{"formula": "Mg3Mo2Se7", "sg": "#149", "xc": "HSE06+D3", "calculated minimum vertical gap between the valence and conduction bands [eV]": 1.44, "calculated band gap with SOC [eV]": 0.91, "density [g/cm^3]": 5.06, "decomposition energy ΔE_d (compound minus competing phases) [meV/atom]": 234}
{"formula": "Y6SiTe7", "sg": "#2", "xc": "r²SCAN", "hydrogen adsorption energy calculated with the r²SCAN functional [eV]": 0.12}
{"formula": "Co3PtN", "sg": "#221", "xc": "r²SCAN", "density [g/cm^3]": 11.76, "decomposition energy ΔE_d (compound minus competing phases) [meV/atom]": 58, "cohesive energy [eV/atom]": 4.97, "density of states at the Fermi energy [per eV per atom]": 0.86}
{"formula": "Ni9O10", "sg": "#2", "xc": "r2SCAN+U", "shear modulus μ [GPa]": 98, "elastic modulus (E) [GPa]": 250}
{"formula": "MgGeWN4", "sg": "#146", "xc": "r²SCAN", "net spin moment [μB/atom]": 0.00}
{"formula": "Na2Hf9N12", "sg": "#12", "xc": "r²SCAN", "net spin moment [μB/atom]": 0.00}
{"formula": "monoclinic NiWO4 (010) surface", "xc": "r2SCAN+U", "depth of the conduction band minimum below the vacuum level in semilocal DFT [eV]": 3.80, "ionization potential (semilocal DFT) [eV]": 6.95}
{"formula": "Ni3Ga2Al (0001) surface", "sg": "#191", "xc": "r²SCAN", "hydrogen adsorption energy calculated with the r²SCAN functional [eV]": -0.89}
{"formula": "Bi3HfGe5BO18", "sg": "#1", "xc": "r2SCANh", "calculated band gap [eV]": 4.31}
{"formula": "NaLa(O2)2", "sg": "#2", "xc": "r²SCAN", "density [g/cm^3]": 4.80, "decomposition energy ΔE_d (compound minus competing phases) [meV/atom]": 46, "cohesive energy [eV/atom]": 4.68}
{"formula": "Tm2SiO5", "sg": "#2", "xc": "r²SCAN", "K_0 [GPa]": 151}
{"formula": "alpha-VO(SO4)", "xc": "r2SCAN+U", "remark": "the magnetic order is undecided", "maximum local magnetic moment [Bohr magnetons]": 0.73, "saturation magnetic polarisation J_s [T]": 0.15, "energy of the lowest non-ferromagnetic order relative to the ferromagnetic state [meV per magnetic atom]": 0.0}
{"formula": "gamma-TeO2 (110) surface", "xc": "r²SCAN", "valence band maximum below the vacuum level [eV]": 6.35}
{"formula": "GaCrO4", "sg": "#12", "xc": "r²SCAN", "net spin moment [μB/atom]": 0.00}
{"formula": "Sr7Sn10As12", "sg": "#10", "xc": "GGA-PBEsol", "net spin moment [μB/atom]": 0.00}
{"formula": "RuPSe", "sg": "#14", "xc": "HSE", "calculated minimum vertical gap between the valence and conduction bands [eV]": 2.18, "calculated band gap with SOC [eV]": 2.01}
{"formula": "Tl3AgI4 (111) surface", "sg": "#59", "xc": "r2SCAN+rVV10", "specific surface energy [J/m²]": 0.27}
{"formula": "ScZr3C3", "sg": "#10", "xc": "r2SCAN+rVV10", "density [g/cm^3]": 5.65, "decomposition energy ΔE_d (compound minus competing phases) [meV/atom]": 24, "cohesive energy [eV/atom]": 7.36, "density of states at the Fermi energy [per eV per atom]": 0.25}
{"formula": "Bi2O3", "sg": "#114", "measured": "Bi2O3 (P21/c): formation enthalpy -573.9 kJ/mol", "xc": "HSE", "formation energy [eV/atom]": -1.10}
{"formula": "MnCo", "sg": "#99", "xc": "r²SCAN", "shear modulus μ [GPa]": 88, "elastic modulus (E) [GPa]": 217}
{"formula": "PtSO4", "sg": "C2/c", "xc": "r²SCAN", "mean atomic volume [Å³/atom]": 14.3}
{"formula": "Ca2AuN", "sg": "#63", "case": "neutral nitrogen vacancy", "xc": "r2SCAN+rVV10", "M_tot(with vacancy) − M_tot(pristine) [Bohr magnetons]": 0.00}
{"formula": "HfTe2", "sg": "P-3c1", "xc": "r2SCAN+D4", "net spin moment [μB/atom]": 0.00}
{"formula": "Ca2LaYGa2O8", "sg": "P21/m", "case": "(12-1) surface", "xc": "r²SCAN", "valence band maximum below the vacuum level [eV]": 5.71}
{"formula": "NaSr4SiS4", "sg": "C2", "xc": "r2SCANh", "net spin moment [μB/atom]": 0.00}
{"formula": "Y3SiTe2", "sg": "#12", "xc": "r2SCAN+rVV10", "formation energy [eV/atom]": -1.40}
{"formula": "AgFe(CO3)(SeO3)", "sg": "#146", "xc": "r2SCAN+U", "net spin moment [μB/atom]": 0.00}
{"formula": "CuBF4", "sg": "#82", "xc": "HSE", "formation energy [eV/atom]": -2.42}
{"formula": "Y4Th3Te12", "sg": "#8", "xc": "r2SCAN+D4", "calculated minimum vertical gap between the valence and conduction bands [eV]": 1.50}
{"formula": "FeCo2Ni2", "sg": "#123", "xc": "r²SCAN", "shear modulus μ [GPa]": 97, "elastic modulus (E) [GPa]": 251}
{"formula": "NaBeAlTe3", "sg": "Cc", "case": "Li on Be's site", "xc": "r2SCAN+rVV10, against HSE06's band edges", "dopant acceptor ionisation energy from the valence-band edge [eV]": 0.50, "deepest defect energy level (above the VBM or below the CBM, whichever is closer) [eV]": 0.50}
{"formula": "ScNiSi", "sg": "#62", "xc": "r²SCAN", "K_0 [GPa]": 142}